DFT results

Within r2SCAN meta-GGA, CaBi2Ta2O9 [Cmc21] is found to have a ΔH_f of -2.61 eV/atom.